| Crystal | System | Functional | Remark | Energy of reaction, separated reactants to product [eV] |
|---|---|---|---|---|
| Si0.5Ge0.5(100)-2×1 capped with one Cl per dimer atom | etch step (*Ge)(*Si)GeCl2 + Cl(g) → (*Ge)GeCl3 + *Si• (Cl• breaking the Ge-Si back bond, from the Ge side; once the site has reacted with 1 Cl2), at a site where one Ge atom starts bonded to Cl at 2.18, Cl at 2.27, Si at 2.44, Ge at 2.53 Å, 1.22 nm² cell | HSE06-D3(BJ)//r2SCAN+rVV10 | not checked against measurements; includes the strain of a crowded layer; one random arrangement of the alloy; the path was followed in a higher electronic state; without the halogen atom's spin-orbit coupling | -2.17 |